- tetragonal HgCuAgSiTe₄ in I-4, temperature: 300: Boltzmann equation in r²SCAN κ_l,avg (300 K, phonon BTE, r2SCAN) 0.95 W/(m K), lowest directional κ_L at 300 K (r2SCAN, phonon BTE) 0.95 W/(m K), κ_L,max/κ_L,min at 300 K (r2SCAN, BTE) 1.02, r2SCAN Boltzmann-equation mean phonon linewidth relative to frequency at 300 K 4.70 %, r2SCAN BTE coherent share of κ_lat at 300 K 8.43 %